Within hybrid DFT (HSE06), triclinic CaBa2B2Se3S3 in P1 is found to have a heat of formation of -1.41 eV per atom.
CsRb2Mg12As9 in Cmmm was studied in SCAN (remark: doubtful: it includes the strain energy of another functional's geometry), where its heat of formation equals -0.78 eV per atom.
Within MACE-MPA-0 (machine-learned potential), tetragonal AlNb4B in P4/mcc is found to have a heat of formation of -0.36 eV per atom.
Within PET-OMat-S+D3(BJ) (machine-learned potential), monoclinic ZnHg2SeTe2 in Cm is found to have a heat of formation of -0.22 eV per atom.
tetragonal Ga3PtLa in I4mm was studied in DFT (r2SCAN), where its heat of formation equals -0.92 eV per atom.
Within DFT (r2SCAN), rhombohedral AlLaB2O6 in R-3 is found to have a heat of formation of -3.15 eV per atom.
Hf2TaMoSi2 in Pmn21 was studied in PET-OMAD-S (machine-learned potential), where its heat of formation equals -0.76 eV per atom.
Within optB88-vdW, trigonal InMnCsCl6 in P312 (remark: doubtful: it includes the strain energy of another functional's geometry) is found to have a heat of formation of -1.63 eV per atom.